DFT results

compound	space group	method	formation enthalpy [eV per atom]
Nb3TeI6Br	P3m1	r2SCAN+rVV10	-0.7
Zr6CuZn5	Immm	r²SCAN	-0.3
PaI3Cl	C2/m	r2SCAN+rVV10	-1.4
Sr2Pt4AuAs3	P-4m2	r²SCAN	-0.7
Sr4CmTi5O15	C2/m	r2SCAN+U	-3.4
Cu2InCl6	C2/c	r2SCAN+U+rVV10	-1.0
Na2SeS	P-6m2	r²SCAN	-1.0
Sr2Pt4GaSn3	P-4m2	r²SCAN	-0.9